Calculated properties

Compound & Symmetry & Case & Method & Electron affinity [eV] \\
\hline
In3PAs2 & Imm2 & (100) surface, 4.3 Å film & vdW-DF-C09 & 3.49 \\
Ca5As4P4 & C2/m & (010) surface, 12.1 Å film & r2SCAN & 2.29 \\
(101)-oriented Be$_{2}$BaN$_{2}$ surface & I4/mcm, No. 140 & 9.3 Å slab & r2SCAN & 1.33 \\
CaSe2O5 & C2/c & (001) surface, 10.7 Å film & r2SCAN & 3.00 \\
(11$\bar{2}$0)-oriented YH$_{2}$Cl surface & P6/mmm, No. 191 & 7.6 Å slab & r2SCAN & 3.16 \\
(010)-oriented AcCN$_{2}$F surface & P2$_{1}$/m, No. 11 & 6.2 Å slab & HSE06 & 1.12 \\
(001)-oriented LiKO surface & Cmce, No. 64 & 12.8 Å slab & r2SCAN & 1.78 \\
InGa4P5 & R3m & (11-20) surface, 7.8 Å film & HSE06 & 3.85 \\